DFT results

r2SCAN+rVV10 predicts that atomic H adsorbed on amorphous Si2N2O with 1.7 NH2, 3.4 OH and 3.4 NH per nm² (coverage 0.85 per nm²) (remark: one small patch, and a learned potential made the glass; the surface is metastable, as it has a lower form) has a shortest nonbonded distance from adsorbate H to surface N of 2.22 Å.
r2SCAN+rVV10 gives B<sub>2</sub>H<sub>6</sub> adsorbed at the a-Si<sub>3</sub>N<sub>4</sub> surface with 4.3 nm⁻² NH<sub>2</sub> and 4.3 nm⁻² NH (coverage 0.86 per nm², intact) (remark: one small patch, and a learned potential made the glass; the surface is metastable, as it has a lower form; at best metastable, as a reacted form is lower in r2SCAN+rVV10) a shortest nonbonded distance from adsorbate H to surface N of 2.44 Å and a largest change in B-H bond length on adsorption of 0.022 Å.